First-principles data

Formula & Space group & Case & Method & Remark & Result \\
\hline
Fr2N2Br(010) slab & #12 & 5.0 Å thin film & PBEsol & - & surface energy σ 0.2 J/m2 \\
Sc3In3Ga2N8 & #6 & In-site Sn (site 3 of 3), 1/6 substitution & r2SCAN & - & unit-cell edge length a 5.940 Å; b-axis length 3.452 Å; c-axis lattice parameter 11.05 Å; mean dopant-site bond length (CN = 4) 2.097 Å; per-atom volume change ΔV/V_0 0.640 % \\
chalcopyrite copper gallium ditelluride & - & Cu-site Ge, 1/16 substitution & r2SCAN & - & unit-cell edge length a 6.071 Å; c-axis lattice parameter 12.09 Å; mean dopant-site bond length (CN = 4) 2.866 Å; per-atom volume change ΔV/V_0 1.948 % \\
TiAgAl2(100) slab & #119 & 5.8 Å thin film & HSE06 & - & theoretical VBM–CBM gap 0.0 eV \\
Zr2Fe8Si3Ge & Amm2 & - & PBEsol & - & total magnetic moment per atom 0.5 Bohr magnetons per atom \\
SrPuO4 & #166 & O-site P (4-fold site), 1/16 substitution & HSE06 & doubtful: the cells may be in different spin or electronic states, so their differences needn't come from the stated change & density of states within about 0.4 eV of the Fermi energy 0.123 states/eV per atom; spin polarization ratio near the Fermi energy 51.58 %; largest atomic spin magnetic moment 2.667 Bohr magnetons \\
LaAg2Al2 & I4/mmm & (100) surface, 4.5 Å film & SOGGA & - & work function 3.8 eV \\
PdAu3Cu2In3 & #189 & neutral In-site vacancy, 27-atom supercell & r2SCAN & - & density of states within about 0.4 eV of the Fermi energy 0.308 states/eV per atom \\
V5Al(100) slab & #65 & 8.6 Å thin film & r2SCAN & - & work function 5.0 eV \\
PtPd5GeSi2 & Amm2 & - & HSE12s & - & density of states within about 0.2 eV of the Fermi energy 0.164 states/eV per atom \\
HgPbGe4Se4Te2 & #8 & - & HSE06 & doubtful: it includes the strain energy of another functional's geometry & mixing energy relative to PbGe2Se2Te and HgGe2Se2Te in the P3m1 structure 7.937 meV per atom \\
CaCo2SiGe & #107 & Si-site Sn, 1/5 substitution & SCAN+rVV10 & doubtful: it includes the strain energy of another functional's geometry & energy of substitution 1.3 eV \\